{"compound": "Hg2MgSeTe2", "space_group": "P3m1", "method": "vdW-DF3-opt2", "elastic modulus C44 [GPa]": 10.47, "Poisson's ratio from the Hill-averaged bulk and shear moduli": 0.360, "isotropic aggregate VP [km/s]": 2.935, "transverse wave speed cT in a polycrystalline solid [km/s]": 1.371, "Debye characteristic temperature from elastic data [K]": 143.6}
{"compound": "B2C8HgN8", "space_group": "P-3m1", "method": "PET-MAD-S 1.6+D3(BJ) (machine-learned potential)", "elastic modulus C44 [GPa]": 7.06, "Poisson's ratio from the Hill-averaged bulk and shear moduli": 0.307}
{"compound": "Fe4HfZr", "space_group": "P-3m1", "system": "lattice fixed to that of HfTiFe4", "method": "MACE-MPA-0 (machine-learned potential)", "elastic modulus C44 [GPa]": 54.37, "Poisson's ratio from the Hill-averaged bulk and shear moduli": 0.350, "isotropic aggregate VP [km/s]": 5.195, "transverse wave speed cT in a polycrystalline solid [km/s]": 2.496, "Debye characteristic temperature from elastic data [K]": 350.2}
{"compound": "CdCu2PbTe4", "space_group": "I-42m", "method": "PET-OMat-S (machine-learned potential)", "elastic modulus C44 [GPa]": 18.00, "Poisson's ratio from the Hill-averaged bulk and shear moduli": 0.355, "isotropic aggregate VP [km/s]": 3.090, "transverse wave speed cT in a polycrystalline solid [km/s]": 1.466, "Debye characteristic temperature from elastic data [K]": 154.8}
{"compound": "BiLiO2", "space_group": "P63/mmc", "method": "DFT (PBEsol)", "elastic modulus C44 [GPa]": -2.44, "median optical transition energy [eV]": 5.060}
{"compound": "Mn4Co3Ni", "space_group": "I4/mmm", "method": "MACE-MPA-0 (machine-learned potential)", "elastic modulus C44 [GPa]": 136.1, "Poisson's ratio from the Hill-averaged bulk and shear moduli": 0.271, "isotropic aggregate VP [km/s]": 6.153, "transverse wave speed cT in a polycrystalline solid [km/s]": 3.449, "Debye characteristic temperature from elastic data [K]": 497.9}
{"compound": "MgSe6SiY2", "space_group": "R-3", "method": "SevenNet-l3i5 (machine-learned potential)", "elastic modulus C44 [GPa]": 25.14, "Poisson's ratio from the Hill-averaged bulk and shear moduli": 0.324, "isotropic aggregate VP [km/s]": 4.080, "transverse wave speed cT in a polycrystalline solid [km/s]": 2.082, "Debye characteristic temperature from elastic data [K]": 237.2}
{"compound": "Al5Co2IrNi2", "space_group": "R3m", "method": "PET-OMat-S (machine-learned potential)", "elastic modulus C44 [GPa]": 50.61, "Poisson's ratio from the Hill-averaged bulk and shear moduli": 0.348, "isotropic aggregate VP [km/s]": 5.712, "transverse wave speed cT in a polycrystalline solid [km/s]": 2.759, "Debye characteristic temperature from elastic data [K]": 399.6}
{"compound": "GaInPSb", "space_group": "P3m1", "method": "SevenNet-0 (machine-learned potential)", "elastic modulus C44 [GPa]": 15.26, "Poisson's ratio from the Hill-averaged bulk and shear moduli": 0.325, "empirically predicted hardness HV [GPa]": 2.750, "isotropic aggregate VP [km/s]": 3.757, "transverse wave speed cT in a polycrystalline solid [km/s]": 1.915, "Debye characteristic temperature from elastic data [K]": 209.9}
{"compound": "magnesium hexafluorogermanate", "space_group": "P-31c", "method": "SevenNet-0 (machine-learned potential)", "elastic modulus C44 [GPa]": 44.96, "Poisson's ratio from the Hill-averaged bulk and shear moduli": 0.156, "isotropic aggregate VP [km/s]": 4.879, "transverse wave speed cT in a polycrystalline solid [km/s]": 3.114, "Debye characteristic temperature from elastic data [K]": 443.3}
{"compound": "Pb2SrTe3", "space_group": "P-3m1", "system": "lattice fixed to that of SrSn2Te3", "method": "PET-OMat-S (machine-learned potential)", "elastic modulus C44 [GPa]": 36.31, "Poisson's ratio from the Hill-averaged bulk and shear moduli": 0.287, "isotropic aggregate VP [km/s]": 3.157, "transverse wave speed cT in a polycrystalline solid [km/s]": 1.725, "Debye characteristic temperature from elastic data [K]": 175.3}
{"compound": "Cd3Se3TeZn", "space_group": "R3m", "method": "MACE-MPA-0 (machine-learned potential)", "elastic modulus C44 [GPa]": 13.32, "Poisson's ratio from the Hill-averaged bulk and shear moduli": 0.336, "isotropic aggregate VP [km/s]": 3.416, "transverse wave speed cT in a polycrystalline solid [km/s]": 1.696, "Debye characteristic temperature from elastic data [K]": 182.5}
{"compound": "C3In3Sc", "space_group": "P63/mmc", "method": "PET-OMat-S (machine-learned potential)", "elastic modulus C44 [GPa]": 56.39, "Poisson's ratio from the Hill-averaged bulk and shear moduli": 0.256, "isotropic aggregate VP [km/s]": 5.436, "transverse wave speed cT in a polycrystalline solid [km/s]": 3.113, "Debye characteristic temperature from elastic data [K]": 410.6}
{"compound": "NiRh8", "space_group": "I4/mmm", "method": "SevenNet-l3i5 (machine-learned potential)", "elastic modulus C44 [GPa]": 145.6, "Poisson's ratio from the Hill-averaged bulk and shear moduli": 0.337, "isotropic aggregate VP [km/s]": 5.925, "transverse wave speed cT in a polycrystalline solid [km/s]": 2.938, "Debye characteristic temperature from elastic data [K]": 407.9}
{"compound": "Cu2SbY", "space_group": "P63/mmc", "method": "PET-OMat-S (machine-learned potential)", "elastic modulus C44 [GPa]": 41.91, "Poisson's ratio from the Hill-averaged bulk and shear moduli": 0.330, "isotropic aggregate VP [km/s]": 4.125, "transverse wave speed cT in a polycrystalline solid [km/s]": 2.077, "Debye characteristic temperature from elastic data [K]": 259.7}
{"compound": "Ca7Sb3O2", "space_group": "I4/mmm", "method": "MACE-MPA-0 (machine-learned potential)", "elastic modulus C44 [GPa]": 27.25, "Poisson's ratio from the Hill-averaged bulk and shear moduli": 0.206, "isotropic aggregate VP [km/s]": 4.558, "transverse wave speed cT in a polycrystalline solid [km/s]": 2.774, "Debye characteristic temperature from elastic data [K]": 311.1}
{"compound": "Ti2NiAl2", "space_group": "R3m", "method": "SevenNet-0 (machine-learned potential)", "elastic modulus C44 [GPa]": 16.82, "Poisson's ratio from the Hill-averaged bulk and shear moduli": 0.455, "isotropic aggregate VP [km/s]": 5.312, "transverse wave speed cT in a polycrystalline solid [km/s]": 1.526, "Debye characteristic temperature from elastic data [K]": 208.6}
{"compound": "Pb5STe4", "space_group": "R-3m", "method": "PET-OMat-S (machine-learned potential)", "elastic modulus C44 [GPa]": 31.76, "Poisson's ratio from the Hill-averaged bulk and shear moduli": 0.292, "isotropic aggregate VP [km/s]": 2.887, "transverse wave speed cT in a polycrystalline solid [km/s]": 1.566, "Debye characteristic temperature from elastic data [K]": 161.2}
{"compound": "BeCdS4Zn2", "space_group": "I-42m", "method": "PET-OMat-S (machine-learned potential)", "elastic modulus C44 [GPa]": 45.18, "Poisson's ratio from the Hill-averaged bulk and shear moduli": 0.291, "isotropic aggregate VP [km/s]": 5.360, "transverse wave speed cT in a polycrystalline solid [km/s]": 2.909, "Debye characteristic temperature from elastic data [K]": 357.2}
{"compound": "Fe6NiPt", "space_group": "Fm-3m", "method": "EAM (force field)", "elastic modulus C44 [GPa]": 89.63, "Poisson's ratio from the Hill-averaged bulk and shear moduli": 0.375}
{"compound": "Ni5Pt3", "space_group": "I-4m2", "method": "EAM (force field)", "elastic modulus C44 [GPa]": 88.32, "Poisson's ratio from the Hill-averaged bulk and shear moduli": 0.368, "isotropic aggregate VP [km/s]": 4.337, "transverse wave speed cT in a polycrystalline solid [km/s]": 1.983, "Debye characteristic temperature from elastic data [K]": 290.5}
{"compound": "Eu3Pt4Sc", "space_group": "P4/mmm", "method": "SevenNet-0 (machine-learned potential)", "elastic modulus C44 [GPa]": 19.90, "Poisson's ratio from the Hill-averaged bulk and shear moduli": 0.406, "isotropic aggregate VP [km/s]": 2.913, "transverse wave speed cT in a polycrystalline solid [km/s]": 1.158, "Debye characteristic temperature from elastic data [K]": 139.1}
{"compound": "Na3AsS4", "space_group": "I-42m", "method": "PET-OMAD-S (machine-learned potential)", "remark": "doubtful: it relaxed to a cell whose proportions differ from the given one's by over 8%", "elastic modulus C44 [GPa]": 10.53, "Poisson's ratio from the Hill-averaged bulk and shear moduli": 0.360, "isotropic aggregate VP [km/s]": 3.886, "transverse wave speed cT in a polycrystalline solid [km/s]": 1.818, "Debye characteristic temperature from elastic data [K]": 204.1}
{"compound": "Cu2LiSc2", "space_group": "I4/mmm", "system": "lattice fixed to that of Sc2PtCu2", "method": "MACE-MPA-0 (machine-learned potential)", "elastic modulus C44 [GPa]": 35.57, "Poisson's ratio from the Hill-averaged bulk and shear moduli": 0.316, "isotropic aggregate VP [km/s]": 5.016, "transverse wave speed cT in a polycrystalline solid [km/s]": 2.602, "Debye characteristic temperature from elastic data [K]": 340.9}
{"compound": "Nb5W4Co", "space_group": "P4/mmm", "method": "SevenNet-l3i5 (machine-learned potential)", "remark": "not the ground state", "elastic modulus C44 [GPa]": 49.49, "Poisson's ratio from the Hill-averaged bulk and shear moduli": 0.404, "isotropic aggregate VP [km/s]": 4.831, "transverse wave speed cT in a polycrystalline solid [km/s]": 1.942, "Debye characteristic temperature from elastic data [K]": 256.1}
{"compound": "Pd9Re2Zr", "space_group": "P4/mmm", "method": "PET-OMat-S (machine-learned potential)", "elastic modulus C44 [GPa]": 98.27, "Poisson's ratio from the Hill-averaged bulk and shear moduli": 0.322, "isotropic aggregate VP [km/s]": 4.729, "transverse wave speed cT in a polycrystalline solid [km/s]": 2.426, "Debye characteristic temperature from elastic data [K]": 323.6}
{"compound": "In3Pd4", "space_group": "I4/mmm", "method": "MACE-MPA-0 (machine-learned potential)", "elastic modulus C44 [GPa]": 33.12, "Poisson's ratio from the Hill-averaged bulk and shear moduli": 0.406}
{"compound": "Ag6Pd", "space_group": "R-3", "method": "GFN1-xTB (tight binding)", "elastic modulus C44 [GPa]": 23.39, "Poisson's ratio from the Hill-averaged bulk and shear moduli": 0.395, "isotropic aggregate VP [km/s]": 3.967, "transverse wave speed cT in a polycrystalline solid [km/s]": 1.655, "Debye characteristic temperature from elastic data [K]": 210.9}
{"compound": "HfIr3", "space_group": "Pm-3m", "system": "at 2 GPa", "method": "DFT (PBEsol)", "elastic modulus C44 [GPa]": 235.1, "Poisson's ratio from the Hill-averaged bulk and shear moduli": 0.270, "isotropic aggregate VP [km/s]": 5.143, "transverse wave speed cT in a polycrystalline solid [km/s]": 2.888, "Debye characteristic temperature from elastic data [K]": 388.2}
{"compound": "CuGa2Sc4Zn", "space_group": "P4/mmm", "method": "SevenNet-0 (machine-learned potential)", "elastic modulus C44 [GPa]": 24.47, "Poisson's ratio from the Hill-averaged bulk and shear moduli": 0.410, "isotropic aggregate VP [km/s]": 4.543, "transverse wave speed cT in a polycrystalline solid [km/s]": 1.774, "Debye characteristic temperature from elastic data [K]": 226.4}
{"compound": "Co2FeNi", "space_group": "P4/mmm", "method": "PET-OMat-S (machine-learned potential)", "elastic modulus C44 [GPa]": 132.3, "Poisson's ratio from the Hill-averaged bulk and shear moduli": 0.295, "isotropic aggregate VP [km/s]": 5.694, "transverse wave speed cT in a polycrystalline solid [km/s]": 3.072, "Debye characteristic temperature from elastic data [K]": 458.9}
{"compound": "CuPd2Sc3", "space_group": "P-3m1", "system": "lattice fixed to that of Sc3Au2Cu", "method": "MACE-MPA-0 (machine-learned potential)", "elastic modulus C44 [GPa]": 32.22, "Poisson's ratio from the Hill-averaged bulk and shear moduli": 0.297, "isotropic aggregate VP [km/s]": 4.363, "transverse wave speed cT in a polycrystalline solid [km/s]": 2.345, "Debye characteristic temperature from elastic data [K]": 291.9}